Crystal & Symmetry & System & Functional & E_f [eV] \\
\hline
ordered Si0.5Ge0.25Sn0.25 & P3m1 & Si(Sn)^{0} center, 36-atom supercell, referenced to the pure elements & MACE-MPA-0 (machine-learned potential) & -0.34 \\
defect chalcopyrite ZnGa2S4 & I-4 & neutral S vacancy, 35-atom cell, from the pure elements & r2SCAN & 2.97 \\